1. gaseous Ti(OtBu)4, name: tetrakis(tert-butoxo)titanium: binary-encounter-Bethe (BEB) theory on G0W0 levels//ωB97X-D3(BJ) (remark: not checked against measurements) electron-impact ionisation rate coefficient for Maxwellian electrons at kT = 2 eV 1.1e-15 m³/s, electron-impact ionisation rate coefficient for Maxwellian electrons at kT = 3 eV 9.8e-15 m³/s, electron-impact ionisation rate coefficient for Maxwellian electrons at kT = 5 eV 6.9e-14 m³/s, electron-impact ionisation rate coefficient for Maxwellian electrons at kT = 10 eV 3.8e-13 m³/s
2. gaseous TaF3Cl2, name: dichlorotrifluorotantalum: binary-encounter-Bethe (BEB) theory on Hartree-Fock orbitals with an ωB97M-V threshold (remark: not checked against measurements) electron-impact ionisation rate coefficient for Maxwellian electrons at kT = 2 eV 5.9e-17 m³/s, electron-impact ionisation rate coefficient for Maxwellian electrons at kT = 3 eV 8.1e-16 m³/s
3. gaseous AgI, name: silver monoiodide: binary-encounter-Bethe (BEB) theory on G0W0 levels//ωB97X-D3(BJ) (remark: not checked against measurements) electron-impact ionisation rate coefficient for Maxwellian electrons at kT = 2 eV 9.2e-16 m³/s, electron-impact ionisation rate coefficient for Maxwellian electrons at kT = 3 eV 5.6e-15 m³/s, electron-impact ionisation rate coefficient for Maxwellian electrons at kT = 5 eV 2.7e-14 m³/s, electron-impact ionisation rate coefficient for Maxwellian electrons at kT = 10 eV 1.1e-13 m³/s
4. gaseous SiMe3(CH2Ph), name: (benzyl)trimethylsilane: binary-encounter-Bethe (BEB) theory on G0W0 levels//ωB97X-D3(BJ) (remark: not checked against measurements) electron-impact ionisation rate coefficient for Maxwellian electrons at kT = 2 eV 9.4e-16 m³/s, electron-impact ionisation rate coefficient for Maxwellian electrons at kT = 3 eV 7e-15 m³/s, electron-impact ionisation rate coefficient for Maxwellian electrons at kT = 5 eV 4.4e-14 m³/s, electron-impact ionisation rate coefficient for Maxwellian electrons at kT = 10 eV 2.2e-13 m³/s
5. gaseous Bi(OH), name: hydroxobismuth: binary-encounter-Bethe (BEB) theory on G0W0 levels//ωB97X-D3(BJ) (remark: not checked against measurements) electron-impact ionisation rate coefficient for Maxwellian electrons at kT = 2 eV 6.5e-16 m³/s, electron-impact ionisation rate coefficient for Maxwellian electrons at kT = 3 eV 3.6e-15 m³/s, electron-impact ionisation rate coefficient for Maxwellian electrons at kT = 5 eV 1.7e-14 m³/s, electron-impact ionisation rate coefficient for Maxwellian electrons at kT = 10 eV 6.6e-14 m³/s
6. gaseous Sn(hmds), name: (bis(trimethylsilyl)amido)tin: binary-encounter-Bethe (BEB) theory on G0W0 levels//ωB97X-D3(BJ) (remark: not checked against measurements) electron-impact ionisation rate coefficient for Maxwellian electrons at kT = 2 eV 2.2e-15 m³/s, electron-impact ionisation rate coefficient for Maxwellian electrons at kT = 3 eV 1.2e-14 m³/s, electron-impact ionisation rate coefficient for Maxwellian electrons at kT = 5 eV 5.9e-14 m³/s, electron-impact ionisation rate coefficient for Maxwellian electrons at kT = 10 eV 2.7e-13 m³/s
7. gaseous CBr3I, name: tribromoiodomethane: binary-encounter-Bethe (BEB) theory on G0W0 levels//ωB97X-D3(BJ) (remark: not checked against measurements) electron-impact ionisation rate coefficient for Maxwellian electrons at kT = 2 eV 7.8e-16 m³/s, electron-impact ionisation rate coefficient for Maxwellian electrons at kT = 3 eV 6.1e-15 m³/s, electron-impact ionisation rate coefficient for Maxwellian electrons at kT = 5 eV 3.6e-14 m³/s, electron-impact ionisation rate coefficient for Maxwellian electrons at kT = 10 eV 1.7e-13 m³/s
8. gaseous Mo(C2H4)(CO), name: carbonyl(ethylene)molybdenum: binary-encounter-Bethe (BEB) theory on Hartree-Fock orbitals with an ωB97M-V threshold (remark: not checked against measurements; a ground state's spin is unsure) electron-impact ionisation rate coefficient for Maxwellian electrons at kT = 2 eV 1.3e-15 m³/s
9. gaseous Au(CO), name: carbonylgold: binary-encounter-Bethe (BEB) theory on G0W0 levels//ωB97X-D3(BJ) (remark: not checked against measurements) electron-impact ionisation rate coefficient for Maxwellian electrons at kT = 2 eV 4.8e-16 m³/s, electron-impact ionisation rate coefficient for Maxwellian electrons at kT = 3 eV 3e-15 m³/s, electron-impact ionisation rate coefficient for Maxwellian electrons at kT = 5 eV 1.6e-14 m³/s, electron-impact ionisation rate coefficient for Maxwellian electrons at kT = 10 eV 7.3e-14 m³/s
10. gaseous Pt(NH2)(acac), name: (acetylacetonato)(amido)platinum: binary-encounter-Bethe (BEB) theory on G0W0 levels//ωB97X-D3(BJ) (remark: not checked against measurements) electron-impact ionisation rate coefficient for Maxwellian electrons at kT = 2 eV 1.3e-15 m³/s, electron-impact ionisation rate coefficient for Maxwellian electrons at kT = 3 eV 7.9e-15 m³/s, electron-impact ionisation rate coefficient for Maxwellian electrons at kT = 5 eV 4.3e-14 m³/s, electron-impact ionisation rate coefficient for Maxwellian electrons at kT = 10 eV 2e-13 m³/s
11. gaseous Ga(OEt)3, name: triethoxogallium: binary-encounter-Bethe (BEB) theory on G0W0 levels//ωB97X-D3(BJ) (remark: not checked against measurements) electron-impact ionisation rate coefficient for Maxwellian electrons at kT = 2 eV 4.2e-16 m³/s, electron-impact ionisation rate coefficient for Maxwellian electrons at kT = 3 eV 3.9e-15 m³/s, electron-impact ionisation rate coefficient for Maxwellian electrons at kT = 5 eV 2.8e-14 m³/s, electron-impact ionisation rate coefficient for Maxwellian electrons at kT = 10 eV 1.6e-13 m³/s
12. gaseous SnHMe2, name: hydridodimethyltin: binary-encounter-Bethe (BEB) theory on G0W0 levels//ωB97X-D3(BJ) (remark: not checked against measurements) electron-impact ionisation rate coefficient for Maxwellian electrons at kT = 2 eV 6.4e-16 m³/s, electron-impact ionisation rate coefficient for Maxwellian electrons at kT = 3 eV 4e-15 m³/s, electron-impact ionisation rate coefficient for Maxwellian electrons at kT = 5 eV 2.1e-14 m³/s, electron-impact ionisation rate coefficient for Maxwellian electrons at kT = 10 eV 9.6e-14 m³/s